Simulation summary

Ta substituting for Al in AlSb (space group F-43m) (1 in 27) was studied in r2SCAN+D3(BJ)-ATM, where its energy of substitution equals 2.89 eV.
Within GW (G0W0@HSE06), the neutral point defect V_Te in Zn3S2Te (space group Imm2) (30-atom cell) is found to have a theoretical widest gap in the density of states around EF of 3.162 eV and a theoretical E_gap (HOMO-LUMO) of 3.162 eV.
Ti4CoPd (space group P4/mmm) was studied in HSE06 hybrid DFT, where its mean density of states in a window of roughly ±0.2 eV centred on EF equals 0.511 states/eV per atom, its DOS spin polarization near EF equals 6.72 % and its highest spin moment of any atom equals 1.628 Bohr magnetons.
The neutral point defect V_Co in TiRhCo4 (space group F-43m) (24-atom cell, from the pure elements) was studied in MACE-MPA-0 (machine-learned potential), where its defect formation enthalpy ΔHf equals 1.20 eV.
Within r2SCAN+SOC, F substituting for C in CV2 (space group P-3m1) (1 in 9) is found to have a mean density of states in a window of roughly ±0.4 eV centred on EF of 0.617 states/eV per atom.
Within DFT (PBEsol), orthorhombic CaZrO3(001) (space group Pnma) (11.1 Å film) is found to have an E_vac − E_CBM of 2.02 eV.
Co substituting for V in ZrVN2 (space group I41/amd) (1 in 8) was studied in MACE-MPA-0 (machine-learned potential) (remark: not the ground state), where its energy of substitution equals 2.05 eV.
TiAlIr2Co8 (space group P-4m2) was studied in r2SCAN meta-GGA (remark: doubtful), where its density equals 10.67 g/cm³, its avg. NN distance rNN equals 2.452 Å, its average distance between Ti and its 16 nearest neighbours equals 2.775 Å and its average distance between Al and its 16 nearest neighbours equals 2.769 Å.
Within DFT (PBEsol), SnGeO4 (space group Cmmm) is found to have an atomic volume of 10.8 A^3/atom.
Within HISS, the (10-10) surface of ZrFeSb (space group P63mc) (11.2 Å film) is found to have a vacuum work function of 4.18 eV.
I substituting for Te (site 1 of 2) in Y6GeTe3Se2 (space group C2/m) (1 in 9) was studied in r2SCAN meta-GGA, where its lattice constant a equals 7.288 Å, its b-axis length equals 12.59 Å, its c-axis length equals 7.487 Å, its mean dopant-site bond length (CN = 6) equals 3.259 Å and its ΔV/V (per-atom volumes) equals 0.385 %.
Within DFT (PBEsol), the neutral point defect Mo_Se (next to 2 Mo and 1 W) in a sheet of WMo2Se6 (27-atom cell) is found to have a net spin magnetization integrated over the cell of 2 Bohr magnetons and a highest spin moment of any atom of 1.492 Bohr magnetons.
VB3 (space group C2/m) was studied in mBEEF (remark: doubtful: it includes the strain energy of another functional's geometry), where its formation energy equals -0.50 eV/atom.
Within PET-MAD-S 1.6 (machine-learned potential), ScZr2P (space group Cmcm) is found to have a lowest optical phonon frequency at Γ (imaginary shown as negative) of 105.6 cm^-1.
Within DFT (PBEsol), Mg2Pt5P2 (space group P4/mmm) is found to have an atomic volume of 15.2 A^3/atom.
Within mBEEF, Ta2RuN3(10-10) (space group P-62m) (8.9 Å film) is found to have a vacuum work function of 4.74 eV.